Simulation summary

Calculations on LaCu2InO4 (P-3m1) with SevenNet-0 (machine-learned potential) yield an elastic stiffness coefficient c44 of 9.03 GPa, a polycrystalline Poisson's ratio ν (Hill average) of 0.407, a longitudinal sound velocity vl (polycrystalline) of 4.739 km s⁻¹, a polycrystalline shear wave velocity of 1.875 km s⁻¹ and an elastic-constant Debye temperature TD of 248.7 K.